* a-InGaZnO₄ (cooling rate 270 K/ps), O atom (bonded to 1 In, 1 Ga and 2 Zn; to 1 In, 1 Ga and 1 Zn without the defect; 3.51 Å from the defect) at an O vacancy (charge +2; the missing O was bonded to 1 In, 1 Ga and 1 Zn; nearest metals In at 1.9 Å, Zn at 2.0 Å, Ga at 2.5 Å, Ga at 3.1 Å and Ga at 3.3 Å): LAK on r2SCAN geometries (remark: such values missed their lab check; a learned potential made the glass) quadrupole coupling C_Q of ¹⁷O -3.27 MHz